Computed values

[r2SCAN+rVV10] CoNi3CuAl5 (space group P4mm, #99): DOS within ~0.4 eV of EF = 0.351 states/eV per atom, spin polarization near the Fermi level = 2.09 %, highest spin moment of any atom = 0.800 μ_B
[r2SCAN meta-GGA] LaCo4Al (space group P-6m2): DOS within ~0.4 eV of EF = 0.901 states/eV per atom, spin polarization near the Fermi level = -51.68 %, highest spin moment of any atom = 1.833 μ_B
[DFT (PBEsol)] Ti4Co7Ge6 (space group Im-3m, #229): DOS within ~0.4 eV of EF = 0.767 states/eV per atom
[r2SCAN+SOC] NbW2Mo5 (space group I4/mmm), neutral Mo-on-Nb antisite, 32-atom cell: DOS within ~0.4 eV of EF = 0.478 states/eV per atom
[DFT (PBEsol)] Hf2Pd3Ag (space group P4mm, #99), V_Ag⁰, 24-atom cell: DOS within ~0.4 eV of EF = 0.483 states/eV per atom
[r2SCAN+rVV10] CuAl7 (space group P4/mmm, #123), Ag_Cu, 1 in 8: DOS within ~0.4 eV of EF = 0.341 states/eV per atom
[HSE06 hybrid DFT] Co4Pt5Zn (space group P4/mmm) (remark: doubtful: the cell isn't fully relaxed): DOS within ~0.4 eV of EF = 0.411 states/eV per atom, spin polarization near the Fermi level = -54.48 %, G_Hill = 65.34 GPa, aggregate Young's modulus Y (VRH) = 172.9 GPa, C11 = 303.4 GPa, C12 = 99.24 GPa
[r2SCAN+D3(BJ)] K3TiNb2O9 (space group P-3m1, #164), V_Nb⁰, 30-atom cell: DOS within ~0.4 eV of EF = 0.351 states/eV per atom
[r2SCAN meta-GGA] C15 Laves phase TaV2, Nb_Ta, 1 in 8: DOS within ~0.4 eV of EF = 1.363 states/eV per atom
[HSE03] Ba2AgO3 (space group Immm): DOS within ~0.4 eV of EF = 0.098 states/eV per atom
[MS-B86bl] WRh3 (space group P63/mmc, #194), Nb_Rh, 1 in 18: DOS within ~0.4 eV of EF = 0.724 states/eV per atom
[r2SCAN+SOC] Mg4Sc5Au (space group P4/mmm), neutral Sc vacancy (site 1 of 3), 40-atom cell: DOS within ~0.4 eV of EF = 0.936 states/eV per atom
[r2SCAN meta-GGA] TiNi8 (space group I4/mmm): DOS within ~0.4 eV of EF = 0.896 states/eV per atom, spin polarization near the Fermi level = -58.96 %, highest spin moment of any atom = 0.500 μ_B
[HSEsol] Ti3TaAl2C2 (space group P3m1, #156): DOS within ~0.4 eV of EF = 0.260 states/eV per atom
[r2SCAN meta-GGA] Ba2Ru7O18 (space group P-1, #2), Ge_O (site 3 of 9), 1 in 18: DOS within ~0.4 eV of EF = 0.560 states/eV per atom
[HSE06 hybrid DFT] IrIn3 (space group P42/mnm, #136): DOS within ~0.4 eV of EF = 0.209 states/eV per atom
[HSE12s] In3Ga3N4As2 (space group Cm, #8): DOS within ~0.4 eV of EF = 0.053 states/eV per atom
[HSE06 hybrid DFT] Pt2AuCu5 (space group I4/mmm, #139), V_Pt⁰, 32-atom cell: DOS within ~0.4 eV of EF = 0.238 states/eV per atom
[DFT (PBEsol)] TaGe2 (space group P3212), Mo substituting for Ta, 1 in 9: DOS within ~0.4 eV of EF = 0.327 states/eV per atom
[mBEEF] Ag3Cu4 (space group I4mm, #107), Zn_Cu (site 2 of 4), 5% Zn: DOS within ~0.4 eV of EF = 0.274 states/eV per atom
[r2SCAN meta-GGA] IrRh4Cu2 (space group Imm2, #44): DOS within ~0.4 eV of EF = 1.156 states/eV per atom
[r2SCAN+D3(BJ)] NbW2MoS8 (space group P1), Bi substituting for W (site 1 of 2), 1 in 6: DOS within ~0.4 eV of EF = 0.235 states/eV per atom
[BEEF-vdW] Ir3Co4Pt (space group P4mm, #99), Zn_Ir (site 2 of 3), 16.7% Zn: DOS within ~0.4 eV of EF = 1.241 states/eV per atom, spin polarization near the Fermi level = -27.48 %, total magnetization of the cell = 12.49 μ_B, highest spin moment of any atom = 1.721 μ_B
[DFT (PBEsol)] FeIrO4 (space group I41md), neutral Fe vacancy, 24-atom cell: DOS within ~0.4 eV of EF = 0.545 states/eV per atom, spin polarization near the Fermi level = -1.45 %, total magnetization of the cell = 1.858 μ_B, highest spin moment of any atom = 1.556 μ_B